Calculations on P63/mmc MnTe(10-10) on F-43m AlSb(110) with r2SCAN+rVV10 with HSE06 band edges yield a hole barrier from MnTe into AlSb of 0.18 eV and an electron barrier from AlSb into MnTe of -0.31 eV. Calculations on zirconia covered by IrTa with r2SCAN (remark: a learned potential made the glass) yield a metal work function after separation from the dielectric of 4.227 eV and a work of separation with slabs frozen at the interface geometry of 3.565 J m-2. With r2SCAN with HSE06 band edges, we obtain for hafnium silicate covered by crystalline NbTaN<sub>2</sub>, with 2 interfacial O atoms per nm² (remark: a learned potential made the glass; doubtful) a p-type Schottky barrier of 4.331 eV. Calculations on lithium iodide (100) with a La<sub>4</sub>O<sub>4</sub>Se<sub>3</sub>(100) overlayer with r2SCAN+rVV10 with HSE06 band edges yield a hole barrier from La<sub>4</sub>O<sub>4</sub>Se<sub>3</sub> into LiI of 0.92 eV and an electron barrier from LiI into La<sub>4</sub>O<sub>4</sub>Se<sub>3</sub> of -1.81 eV. With r2SCAN+rVV10, we obtain for an InGaN<sub>2</sub>(100) [wurtzite (11-20)]/zinc orthostannate (101) [spinel (111)] junction a work of interfacial separation of 1.70 J m-2, a minimum interfacial distance of 1.90 Å and an interfacial dipole of 1.18 eV. With r2SCAN+rVV10 with HSE06 band edges, we obtain for CZTS(100) with a tetragonal hafnium oxide (100) overlayer a hole barrier from HfO<sub>2</sub> into Cu<sub>2</sub>ZnSnS<sub>4</sub> of -2.86 eV and an electron barrier from Cu<sub>2</sub>ZnSnS<sub>4</sub> into HfO<sub>2</sub> of 2.12 eV. With r2SCAN, we obtain for Ag3Sb on SiGe(110) an interfacial energy of 0.68 J m-2. With r2SCAN+rVV10 with HSE06 band edges, we obtain for the cadmium(10-10)–single-layer WSi<sub>2</sub>N<sub>4</sub> interface (remark: this method failed a lab check: a barrier's change between two contacts, against spectra) an n-type Schottky barrier of 0.958 eV and a p-type Schottky barrier of 1.736 eV. With r2SCAN, we obtain for the interface between hafnium disilicide and silicon(111), with In segregated at the interface an interfacial energy of 1.28 J m-2. Calculations on cadmium tin phosphide (100) with a chromium nitride (100) overlayer with r2SCAN+rVV10 with HSE06 band edges yield a hole barrier from CrN into CdSnP<sub>2</sub> of 0.05 eV and an electron barrier from CdSnP<sub>2</sub> into CrN of 0.47 eV. Calculations on tantalum disilicide (10-10) on a lanthanum indate (100) substrate with r2SCAN+rVV10 with HSE06 band edges (remark: this method failed a lab check: a barrier's change between two metals on one substrate) yield an n-type Schottky barrier of 0.86 eV and a p-type Schottky barrier of 3.49 eV. With r2SCAN, we obtain for hafnium oxide covered by crystalline Mo<sub>3</sub>Mg (remark: a learned potential made the glass) a metal work function after separation from the dielectric of 4.300 eV and a work of separation with slabs frozen at the interface geometry of 2.455 J m-2. Calculations on Cl interstitial at the NiSi/Si interface with NiSi(001) ∥ Si(001) (1.12×10¹⁴ per cm²) with r2SCAN (remark: another sort of site lies lower; the contact is strongly strained; an idealized interface; this method failed its lab check) yield a segregation energy from bulk Si of -2.87 eV, an interface segregation energy with respect to a bulk-like site in NiSi of -4.86 eV and a solute partitioning energy from silicon into NiSi of 1.99 eV. Calculations on a V<sub>3</sub>B<sub>2</sub>(110)/CuAl(001) junction with r2SCAN+rVV10 yield a work of interfacial separation of 4.10 J m-2, a minimum interfacial distance of 2.45 Å and a ΔΦ (V<sub>3</sub>B<sub>2</sub> relative to CuAl) of 0.48 eV. With r2SCAN+rVV10, we obtain for an YCo<sub>5</sub>(10-10)/dinickel silicide (001) junction a work of interfacial separation of 4.76 J m-2, a minimum interfacial distance of 2.27 Å and a ΔΦ (YCo<sub>5</sub> relative to Ni<sub>2</sub>Si) of 0.05 eV. Calculations on F-43m InAs(110) on I-42d ZnSnAs2(110) with r2SCAN+rVV10 with HSE06 band edges (remark: not checked against measurements) yield a hole barrier from InAs into ZnSnAs<sub>2</sub> of -0.03 eV and an electron barrier from ZnSnAs<sub>2</sub> into InAs of -0.38 eV.